Computed values

DFT (r2SCAN) predicts that YMg2In3 (Cmmm, orthorhombic) has a bulk modulus B_0 of 55 GPa.

DFT (r2SCAN) predicts that HgGeTeO6 (P312, trigonal) has a bulk modulus B_0 of 132 GPa.

DFT (r2SCAN) predicts that Mn4RuAl5 (Pmmm, orthorhombic) has a bulk modulus B_0 of 108 GPa.

r²SCAN+rVV10 gives BaAs2S4 (P1, triclinic) a bulk modulus B_0 of 28 GPa.

DFT (r2SCAN) gives MgPd5 (R32, rhombohedral) a bulk modulus B_0 of 157 GPa.

r²SCAN+U gives Bi2MnPdO6 (C2/c) a bulk modulus B_0 of 128 GPa.

DFT (r2SCAN) predicts that Ga2Se5 (C2/c, monoclinic) has a bulk modulus B_0 of 14 GPa.

DFT (r2SCAN) gives Al4Sb3As (I-42m) a bulk modulus B_0 of 60 GPa.

DFT (r2SCAN) predicts that Pd5In3 (Pbam, orthorhombic) has a bulk modulus B_0 of 143 GPa.

DFT (r2SCAN) gives YbPb (P4/mmm) a bulk modulus B_0 of 46 GPa.

r²SCAN+rVV10 gives MoRuBe (Pnma, orthorhombic) a bulk modulus B_0 of 261 GPa.

DFT (r2SCAN) gives Sc3Co2Si3 (Cmcm) a bulk modulus B_0 of 126 GPa.

DFT (r2SCAN) gives CaAs (P-62m, hexagonal) a bulk modulus B_0 of 50 GPa.

DFT (r2SCAN) gives NdRh3B2 (P6/mmm, hexagonal) a bulk modulus B_0 of 216 GPa.

DFT (r2SCAN) predicts that Heusler Pd2HfIn has a bulk modulus B_0 of 160 GPa.

r²SCAN+rVV10 predicts that Ta2Pt3S8 (Pbam, orthorhombic) has a bulk modulus B_0 of 42 GPa.

DFT (r2SCAN) gives Mn2Ge (P63/mmc, hexagonal) a bulk modulus B_0 of 87 GPa.

r²SCAN+rVV10 gives Sc3TlO (Pm-3m) a bulk modulus B_0 of 111 GPa.

DFT (r2SCAN) gives Ti4InAlN2 (P-3m1, trigonal) a bulk modulus B_0 of 162 GPa.

DFT (PBEsol) gives LiPtGe (Pnma, orthorhombic) a bulk modulus B_0 of 92 GPa.

r²SCAN+rVV10 gives PrSeBr (P21/c) a bulk modulus B_0 of 37 GPa.

DFT (r2SCAN) predicts that telluropalladinite (Pd9Te4) has a bulk modulus B_0 of 108 GPa.

r²SCAN+U gives K2NiF4-type Pr2NiO4 a bulk modulus B_0 of 167 GPa.

DFT (r2SCAN) gives Pd7Au (Fm-3m, cubic) a bulk modulus B_0 of 179 GPa.